Calculated properties

monoclinic magnesium tin zinc oxide (Mg₃Sn₂ZnO₆) (No. 6)
functional: r²SCAN+rVV10
shear sound speed (polycrystalline): 3.164 km/s
θD from the mean sound velocity: 451.9 K

orthorhombic indium gallium aluminum phosphide (In₂Ga₄AlP₇) (No. 44), +2% [100] uniaxial strain, lateral dimensions fixed
functional: HISS
computed direct band gap: 2.178 eV